Formula  Case  Functional  Remark  dTS(P–C) of the bond cleaved in the reaction [angstrom]  Lower bound on ν_imag of the transition state [1/cm]
bare TiN(100) surface  reaction PC4H10O3* → C4H8 + PH2O3* at a full inhibitor layer of butylphosphonic acid (bound by BuPO3H2 → PC4H10O3* + ½ H2; 5.6 per nm²), 1.78 nm² cell  r2SCAN+rVV10  other bonds change too; the saddle may be that of another motion  2.66  1113